First-principles data

one Br atom on free-standing monolayer h-BN with a divacancy, where it lands
functional: rev-vdW-DF2 on r²SCAN+rVV10 geometries
remark: bonds of the sheet break open
net spin moment: 1 μB

an adatom of Se on free-standing monolayer 2H-MoS2
functional: HSE06
remark: such sites, shapes and spins missed their lab check
net spin moment (charge +1): 1 μB
distance from the Se atom to its nearest neighbour, S (charge +1): 2.12 Å
height of the Se atom above the sheet's outer atomic plane (charge +1): 2.07 Å
Bader charge of the Se atom (charge +1): 0.22 e
net spin moment (charge 0): 0.0 μB
distance from the Se atom to its nearest neighbour, S (charge 0): 2.09 Å